Simulation summary

Si₃Ge:Al (P-4m2, [Al] = 7.5×10²⁰ cm⁻³, 6.25% of Ge sites), neutral dopants arranged periodically in an ordered alloy, fixed undoped r2SCAN cell, without spin-orbit interaction by HSE06 on r²SCAN geometries (remark: not checked against measurements) → band velocity relative to the undoped band's (corrected for the array's band folding, at the Fermi surface) 1, spectral weight kept by the unfolded band (at the Fermi surface) 92 %, share of the band on Al (at the Fermi surface) 3.0 %, share of the band on the replaced atom before doping (at the Fermi surface) 2.1 %
monoclinic β-Ga₂O₃ (C2/m) with 2.5% of the Ga atoms replaced by Ta (9.5×10²⁰ cm⁻³), periodic supercell, dopant charge state q = 0, site next to 6 O, undoped r2SCAN cell parameters, SOC not included by LAK on r²SCAN geometries (remark: not checked against measurements) → band velocity relative to the undoped band's (corrected for the array's band folding, at the Fermi surface) 0.98, spectral weight kept by the unfolded band (at the Fermi surface) 97 %, share of the band on Ta (at the Fermi surface) 1.7 %, share of the band on the replaced atom before doping (at the Fermi surface) 1.3 %
SiGe (space group F-43m) doped with P to 1.5×10²¹ cm⁻³ (6.25% substitution of Ge), neutral dopants arranged periodically in an ordered alloy, fixed undoped r2SCAN cell, without spin-orbit interaction by HSE06 on r²SCAN geometries (remark: not checked against measurements) → band velocity relative to the undoped band's (corrected for the array's band folding, at the Fermi surface) 0.99, spectral weight kept by the unfolded band (at the Fermi surface) 94 %, share of the band on P (at the Fermi surface) 6.4 %, share of the band on the replaced atom before doping (at the Fermi surface) 3.3 %
2H-phase WSe₂ (P63/mmc) with 6.25% substitution of As for Se (dopant density 2.0×10²¹ cm⁻³), layered bulk crystal, periodic neutral dopants, pristine r2SCAN+rVV10 cell, no SOC by HSE06 on r²SCAN+rVV10 geometries (remark: not checked against measurements) → band velocity relative to the undoped band's (corrected for the array's band folding, at the Fermi surface) 1.09, spectral weight kept by the unfolded band (at the Fermi surface) 81 %, share of the band on As (at the Fermi surface) 7.4 %, share of the band on the replaced atom before doping (at the Fermi surface) 1.6 %
B-doped Si (Fd-3m, 3.12 at.% substitutional B, 1.5×10²¹ cm⁻³), periodic dopants in charge state q = 0, undoped lattice parameters from r2SCAN, w/o SOC by LAK on r²SCAN geometries (remark: not checked against measurements) → band velocity relative to the undoped band's (corrected for the array's band folding, at the Fermi surface) 1, spectral weight kept by the unfolded band (at the Fermi surface) 99 %, share of the band on B (at the Fermi surface) 4.2 %, share of the band on the replaced atom before doping (at the Fermi surface) 3.1 %
SnO₂ (P42/mnm) with a substitutional hydrogen concentration of 1.7×10²¹ cm⁻³ (3.12% of the oxygen positions), periodic dopants in charge state q = 0, undoped lattice parameters from r2SCAN, w/o SOC by HSE06 on r²SCAN geometries (remark: not checked against measurements) → band velocity relative to the undoped band's (corrected for the array's band folding, at the Fermi surface) 0.76, spectral weight kept by the unfolded band (at the Fermi surface) 70 %, share of the band on H (at the Fermi surface) 0.8 %, share of the band on the replaced atom before doping (at the Fermi surface) 1.5 %
3C-SiC (space group F-43m) doped with 1.8×10²¹ cm⁻³ Ge occupying 3.7% of the C sites, periodic dopants in charge state q = 0, undoped lattice parameters from r2SCAN, w/o SOC by HSE06 on r²SCAN geometries (remark: not checked against measurements) → band velocity relative to the undoped band's (corrected for the array's band folding, conduction band, at the level that one electron per dopant would reach) 1, spectral weight kept by the unfolded band (conduction band, at the level that one electron per dopant would reach) 94 %, share of the band on Ge (conduction band, at the level that one electron per dopant would reach) 3.4 %, share of the band on the replaced atom before doping (conduction band, at the level that one electron per dopant would reach) 1.2 %
β-Ga2O3 (C2/m) with S on 5.56% of the O sites (3.2×10²¹ cm⁻³), periodic array of neutral dopants, site beside 3 Ga (1 of them tetrahedral), at the undoped r2SCAN lattice, no spin-orbit coupling by LAK on r²SCAN geometries (remark: not checked against measurements) → band velocity relative to the undoped band's (corrected for the array's band folding, conduction band, at the level that one electron per dopant would reach) 0.98, spectral weight kept by the unfolded band (conduction band, at the level that one electron per dopant would reach) 91 %, share of the band on S (conduction band, at the level that one electron per dopant would reach) 2.9 %, share of the band on the replaced atom before doping (conduction band, at the level that one electron per dopant would reach) 3.2 %
4H-SiC (P63mc) with Al on 2.78% of the C sites (1.3×10²¹ cm⁻³), periodic array of neutral dopants, site beside 4 Si (quasi-cubic), at the undoped r2SCAN lattice, site symmetry 3m, no spin-orbit coupling by LAK on r²SCAN geometries (remark: not checked against measurements; another form is close in energy, and other methods may prefer it) → band velocity relative to the undoped band's (corrected for the array's band folding, valence band, at the level that one hole per dopant would reach) 0.95, spectral weight kept by the unfolded band (valence band, at the level that one hole per dopant would reach) 75 %, share of the band on Al (valence band, at the level that one hole per dopant would reach) 0.3 %, share of the band on the replaced atom before doping (valence band, at the level that one hole per dopant would reach) 1.9 %
GaN (P63mc) with Ge on 2.08% of the N sites (9.2×10²⁰ cm⁻³), periodic array of neutral dopants, at the undoped r2SCAN lattice, no spin-orbit coupling by LAK on r²SCAN geometries (remark: not checked against measurements) → band velocity relative to the undoped band's (corrected for the array's band folding, valence band, at the level that one hole per dopant would reach) 0.92, spectral weight kept by the unfolded band (valence band, at the level that one hole per dopant would reach) 75 %, share of the band on Ge (valence band, at the level that one hole per dopant would reach) 0.7 %, share of the band on the replaced atom before doping (valence band, at the level that one hole per dopant would reach) 1.6 %
GaAs (F-43m) with Sn on 6.25% of the Ga sites (1.4×10²¹ cm⁻³), periodic array of neutral dopants, at the undoped r2SCAN lattice, no spin-orbit coupling by TASK on r²SCAN geometries (remark: not checked against measurements; the mass is rough, as the band is strongly mixed) → band velocity relative to the undoped band's (corrected for the array's band folding, at the Fermi surface) 0.96
SnO2 (P42/mnm) with S on 3.12% of the O sites (1.7×10²¹ cm⁻³), periodic array of neutral dopants, at the undoped r2SCAN lattice, site symmetry m, no spin-orbit coupling by HSE06 on r²SCAN geometries (remark: not checked against measurements; another form is close in energy, and other methods may prefer it) → band velocity relative to the undoped band's (corrected for the array's band folding, conduction band, at the level that one electron per dopant would reach) 0.98, spectral weight kept by the unfolded band (conduction band, at the level that one electron per dopant would reach) 95 %, share of the band on S (conduction band, at the level that one electron per dopant would reach) 2.1 %, share of the band on the replaced atom before doping (conduction band, at the level that one electron per dopant would reach) 1.5 %